{"formula": "W2Co3Al", "sg": "Cmmm, orthorhombic", "xc": "rVV10", "remark": "doubtful: it includes the strain energy of another functional's geometry", "energy of formation [eV per atom]": -0.08}
{"formula": "MgPb3S4", "sg": "C2/m, monoclinic", "xc": "PET-OMat-S (machine-learned potential)", "energy of formation [eV per atom]": -0.73}
{"formula": "LaRh2Zn3", "sg": "P6/mmm, hexagonal", "xc": "rev-vdW-DF2", "remark": "doubtful: it includes the strain energy of another functional's geometry", "energy of formation [eV per atom]": -0.53}
{"formula": "ZnBr3", "sg": "C2, monoclinic", "xc": "DFT (PBEsol)", "density [g/cm³]": 3.876, "mean distance to the nearest neighbour [Å]": 2.425, "lattice constant a [Å]": 11.72, "lattice constant b [Å]": 5.827, "β of the conventional cell [°]": 122.3, "mean distance from the Zn site to its 4 nearest neighbours [Å]": 2.409}
{"formula": "Cr2Co", "sg": "Fd-3m, cubic", "xc": "optPBE-vdW", "density of states within about 0.2 eV of the Fermi level [states/eV per atom]": 1.122}
{"formula": "Zn2As3Br", "sg": "C2/c, monoclinic", "xc": "N12-SX", "calculated band gap [eV]": 2.06}
{"formula": "Ag2ZnSiO4", "sg": "I-42m, tetragonal", "xc": "BLYP", "calculated band gap [eV]": 0.54}
{"formula": "InB2N2P", "sg": "P3m1, trigonal", "xc": "HSE06+D3(BJ)", "remark": "doubtful: it relaxed to a cell whose proportions differ from the given one's by over 8%", "bulk modulus [GPa]": 86}
{"formula": "Ba3SiO", "sg": "Imma, orthorhombic", "case": "under 1.5 GPa", "xc": "r2SCAN meta-GGA", "lowest optical phonon at the zone centre (negative if imaginary) [cm⁻¹]": 11.49}
{"formula": "NbCdI4", "sg": "C2/m", "xc": "r2SCAN+D3(BJ)", "remark": "doubtful: the cells may be in different spin or electronic states, so their differences needn't come from the stated change", "density [g/cm³]": 5.852, "mean distance to the nearest neighbour [Å]": 2.859, "mean distance from the Nb site to its 6 nearest neighbours [Å]": 2.846}
{"formula": "Ag2In2Se3Te", "sg": "C2, monoclinic", "xc": "HSE06 hybrid DFT", "energy of formation [eV per atom]": -0.51}
{"formula": "Ga3AlNP3", "sg": "Pmm2", "xc": "GFN1-xTB (tight binding)", "lowest optical phonon at the zone centre (negative if imaginary) [cm⁻¹]": 76.73}